the reaction cyclo[CH(O)CH2CH2CHCHCH2CH2CH]* → cod* + O* on Ir(111), cod: 1,5-cyclooctadiene by harmonic transition-state theory on RPBE//rev-vdW-DF2 -> base-10 logarithm of the forward reaction rate constant in s⁻¹ at 200 °C 3.0, base-10 logarithm of the forward reaction rate constant in s⁻¹ at 300 °C 4.8, base-10 logarithm of the forward reaction rate constant in s⁻¹ at 400 °C 6.1, log10 of the backward rate constant in site⁻¹ s⁻¹ at 300 °C and unit coverages 1.7
H-transfer step from adsorbed Rh(CH<sub>2</sub>CHCH<sub>2</sub>) to the Rh(111) surface, Rh(CH<sub>2</sub>CHCH<sub>2</sub>)* → Rh(CH<sub>2</sub>CHCH)* + H* by harmonic transition-state theory on rev-vdW-DF2 (remark: this method missed its lab check on barriers) -> base-10 logarithm of the forward reaction rate constant in s⁻¹ at 200 °C 7.5, base-10 logarithm of the forward reaction rate constant in s⁻¹ at 300 °C 8.3, base-10 logarithm of the forward reaction rate constant in s⁻¹ at 400 °C 8.8, log10 of the backward rate constant in site⁻¹ s⁻¹ at 300 °C and unit coverages 6.3
the reaction Ru(acac)2* + O* → Ru(CH3C(O)CHC(CH2)O)(acac)* + OH* on Ru(10-15), acac: acetylacetonate by harmonic transition-state theory on rev-vdW-DF2 (remark: this method missed its lab check on barriers; the barrier may be too low, as DFT didn't follow the whole path) -> base-10 logarithm of the per-site forward rate constant in s⁻¹ at 200 °C and unit coverages -2.7, base-10 logarithm of the per-site forward rate constant in s⁻¹ at 300 °C and unit coverages -0.1, base-10 logarithm of the per-site forward rate constant in s⁻¹ at 400 °C and unit coverages 1.8, log10 of the backward rate constant in site⁻¹ s⁻¹ at 300 °C and unit coverages -2.6
formation of C* and OH* from CH* and O* on the Mo(321) facet by harmonic transition-state theory on optB88-vdW//rev-vdW-DF2 (remark: the same calculation in rev-vdW-DF2 missed its lab check on barriers) -> base-10 logarithm of the per-site forward rate constant in s⁻¹ at 200 °C and unit coverages 0.1, base-10 logarithm of the per-site forward rate constant in s⁻¹ at 300 °C and unit coverages 2.4, base-10 logarithm of the per-site forward rate constant in s⁻¹ at 400 °C and unit coverages 4.0, log10 of the backward rate constant in site⁻¹ s⁻¹ at 300 °C and unit coverages 7.7
elementary step CH<sub>3</sub>N* → CH<sub>3</sub>* + N* over the TiN(100) facet terminated by both nitrogen and titanium by harmonic transition-state theory on r2SCAN+rVV10//rev-vdW-DF2 (remark: the same calculation in rev-vdW-DF2 missed its lab check on barriers) -> base-10 logarithm of the forward reaction rate constant in s⁻¹ at 200 °C -17.1, base-10 logarithm of the forward reaction rate constant in s⁻¹ at 300 °C -12.0, base-10 logarithm of the forward reaction rate constant in s⁻¹ at 400 °C -8.4, log10 of the backward rate constant in site⁻¹ s⁻¹ at 300 °C and unit coverages -2.5
the reaction CH4* → CH3* + H* on Si-terminated tetragonal MoSi2(112) by harmonic transition-state theory on optB88-vdW//rev-vdW-DF2 (remark: the same calculation in rev-vdW-DF2 missed its lab check on barriers) -> base-10 logarithm of the forward reaction rate constant in s⁻¹ at 200 °C -4.7, base-10 logarithm of the forward reaction rate constant in s⁻¹ at 300 °C -2.2, base-10 logarithm of the forward reaction rate constant in s⁻¹ at 400 °C -0.3, log10 of the backward rate constant in site⁻¹ s⁻¹ at 300 °C and unit coverages -6.6, log10 of the reactive sticking coefficient at 300 °C -13.1